DFT results

[DFT-LDA] Sr2Ga3 (Cmcm), (001) surface, 6.5 Å film (remark: doubtful: it includes the strain energy of another functional's geometry): surface energy γ = 0.96 J/m2
[HSE06 hybrid DFT] TiCoAgAl (P4mm), (110) surface, 4.0 Å film (remark: doubtful: it includes the strain energy of another functional's geometry): surface energy γ = 1.51 J/m2
[r2SCAN meta-GGA] Ti3Nb2C2N3(110) (I4/mmm), 8.6 Å thick film: surface energy γ = 1.50 J/m2
[DFT (PBEsol)] TaPt(101) (P4/mmm), 13.8 Å thick film: surface energy γ = 2.47 J/m2
[DFT (PBEsol)] Mo4Cr5(110) (I4/mmm), 12.6 Å thick film: surface energy γ = 2.98 J/m2
[HSE06 hybrid DFT] AcOCl (P4/nmm), (100) surface, 10.5 Å film: surface energy γ = 0.70 J/m2
[HSE06 hybrid DFT] YMnNiGe2(100) (I-4m2), 8.0 Å thick film (remark: doubtful: it includes the strain energy of another functional's geometry): surface energy γ = 1.58 J/m2
[SCAN+rVV10] SrTiIr(100) (P4/nmm), 8.6 Å thick film (remark: doubtful: it includes the strain energy of another functional's geometry): surface energy γ = 1.36 J/m2
[r2SCAN meta-GGA] Mn6Ga5Al(010) (Cmmm), 5.7 Å thick film: surface energy γ = 1.21 J/m2
[r2SCAN meta-GGA] Nb4BSi (P4/mcc), (101) surface, 7.6 Å film: surface energy γ = 2.77 J/m2
[SevenNet-l3i5 (machine-learned potential)] Zr6Zn5In(001) (Immm), 13.1 Å thick film: surface energy γ = 1.18 J/m2
[DFT-LDA] UCu2Si2(100) (I4/mmm), 7.8 Å thick film (remark: doubtful: it includes the strain energy of another functional's geometry): surface energy γ = 2.21 J/m2
[vdW-DF2] LaAuZnAs2 (P3m1), (11-20) surface, 4.3 Å film (remark: doubtful: it includes the strain energy of another functional's geometry): surface energy γ = 0.55 J/m2
[r2SCAN meta-GGA] Ru3Ni(11-20) (P-6m2), 8.0 Å thick film: surface energy γ = 3.22 J/m2
[PET-OMat-S (machine-learned potential)] Ag2GeTe3(010) (Cmc2_1), 7.6 Å thick film: surface energy γ = 0.14 J/m2
[DFT-LDA] Co7Cu(100) (Imm2), 3.7 Å thick film (remark: doubtful: it includes the strain energy of another functional's geometry): surface energy γ = 3.50 J/m2
[HSEsol] Hf3Nb2C3N2 (I4/mmm), (001) surface, 11.3 Å film (remark: doubtful: it includes the strain energy of another functional's geometry): surface energy γ = 2.44 J/m2
[DFT (PBEsol)] HfTi2Ga2(100) (P4/mbm), 14.4 Å thick film: surface energy γ = 2.25 J/m2
[DFT-LDA] MgAgCu2(100) (I-4m2), 7.7 Å thick film (remark: doubtful: it includes the strain energy of another functional's geometry): surface energy γ = 1.41 J/m2
[DFT (PBEsol)] YZnSbO(100) (P4/nmm), 6.1 Å thick film: surface energy γ = 0.86 J/m2
[DFT (PBEsol)] half-Heusler HfRhAs(110), 10.6 Å thick film: surface energy γ = 1.93 J/m2
[HSE06 hybrid DFT] PdNi2Ge2(010) (Pm), 12.9 Å thick film (remark: doubtful: it includes the strain energy of another functional's geometry): surface energy γ = 1.49 J/m2
[HSEsol] Co4GaSe8 (F-43m), (001) surface, 15.0 Å film (remark: doubtful: it includes the strain energy of another functional's geometry): surface energy γ = 0.44 J/m2
[DFT (PBEsol)] Sc8AgGa2(110) (C2/m), 4.4 Å thick film: surface energy γ = 1.22 J/m2
[MACE-MPA-0 (machine-learned potential)] Sc2ZrIn(100) (I-4m2), 8.7 Å thick film: surface energy γ = 1.25 J/m2
[MACE-MPA-0 (machine-learned potential)] CaTi2Ir2(100) (I4/mmm), 6.3 Å thick film: surface energy γ = 1.46 J/m2
[MACE-MPA-0 (machine-learned potential)] Pb2CdSnTe4(11-20) (R3m), 4.5 Å thick film: surface energy γ = 0.10 J/m2
[DFT (PBEsol)] MgLu2Ge2 (P4/mbm), (100) surface, 10.6 Å film: surface energy γ = 1.55 J/m2
[DFT (PBEsol)] Fe4Ni3(11-20) (R3m), 3.7 Å thick film: surface energy γ = 2.63 J/m2
[DFT-LDA] CsCaMnCl6(100) (C2), 13.8 Å thick film (remark: doubtful: it includes the strain energy of another functional's geometry): surface energy γ = 0.24 J/m2
[r2SCAN meta-GGA] vanadium monoxide (VO) (P4/nmm), (001) face, 13.4 Å thick film (remark: doubtful): surface energy γ = -1.00 J/m2
[TPSS] zinc-blende AlAs (F-43m), (110) surface, 16.1 Å film: surface energy γ = 0.74 J/m2